Formula & Symmetry & Case & Theory & Remark & Result \\
\hline
monoclinic MoNiSi$_4$ (molybdenum nickel silicide) & No. 12 & - & PBEsol & - & volume 14 Å3/atom \\
hexagonal Ti$_6$GaPb intermetallic & No. 187 & neutral Pb$_{\mathrm{Ti}}$ (site 2 of 2), 24-site supercell & PBE & - & near-Fermi-level density of states (DOS, window half-width ≈ 0.4 eV) 1.183 states/eV per atom \\
tetragonal MgRuSn$_4$ intermetallic & No. 140 & neutral Va$_{\mathrm{Ru}}$, 24-atom host supercell, chemical potentials taken from the elemental phases & PBEsol & doubtful: it includes the strain energy of another functional's geometry & formation energy E$_f$ 2.1 eV \\
orthorhombic PbSiGe$_2$ & No. 31 & - & PBE & - & lattice constant a 4.193 angstrom; lattice constant b 8.522 angstrom; unit-cell edge length c 6.047 angstrom; volumetric mass density 5.848 g cm⁻³; average nearest-neighbor distance 2.505 angstrom; shortest interatomic distance d$_{min}$ 2.421 angstrom \\
tetragonal BeCdSn$_2$P$_4$ (beryllium cadmium tin phosphide) & No. 82 & - & r2SCAN & - & volume 23 Å3/atom \\
Fe3Co2Ni & Cmmm & (100) surface, 3.8 Å film & PBE & - & workfunction 4.4 eV \\
hexagonal Ge$_3$C & No. 187 & - & r2SCAN & - & near-Fermi-level density of states (DOS, window half-width ≈ 0.4 eV) 0.134 states/eV per atom \\
orthorhombic HfZrTi$_2$O$_8$ (hafnium zirconium titanium oxide) & No. 25 & In$_{\mathrm{Ti}}$ (site 1 of 2), 1 out of 4 & PBE & - & energy of substitution 6.6 eV \\
Mo$_4$SeS$_3$Te$_4$ & - & atomically thin sheet & LDA & doubtful & CBM depth below vacuum 4.9 eV \\
Al5P2As3 & Imm2 & (100) surface, 5.9 Å film & HSE06@PBE & - & calculated electronic band gap 0.9 eV \\
orthorhombic Ga$_2$AlSb$_3$ (gallium aluminum antimonide) & No. 44 & (100)-oriented surface, 4.4 Å thin film & PBE & - & surface energy γ 0.4 J/m² \\
cubic BaCaSn$_2$O$_6$ (barium calcium tin oxide) & No. 225 & - & vdW-DF2 & - & VRH shear modulus G 78.33 GPa; Young's modulus (Voigt–Reuss–Hill average) 191.0 GPa; Γ-point frequency of the computational cell's topmost phonon branch 705.3 cm^-1; Hill-averaged Poisson ratio 0.219; longitudinal wave speed c$_L$ in a polycrystal 6.233 km/s; polycrystalline transverse sound velocity 3.738 km/s \\
Ga4P2SbAs & I-4 & - & LDA & - & enthalpy of formation -0.3 eV/atom \\
Pt3SSe3Te2 & P3m1 & neutral Se-on-Te antisite (site 2 of 2), 36-atom cell & PBE & - & near-Fermi-level density of states (DOS, window half-width ≈ 0.4 eV) 0.293 states/eV per atom \\
orthorhombic InGaAlAs$_3$ (indium gallium aluminum arsenide) & No. 44 & - & r2SCAN+D3(BJ) & - & reciprocal of the direction-averaged inverse hole effective mass 0.156 mₑ \\
monoclinic LuVAs$_2$Cl$_2$ & No. 6 & atomically thin sheet, 2-layer stack & r2SCAN+rVV10 & doubtful & VBM depth below vacuum 5.7 eV \\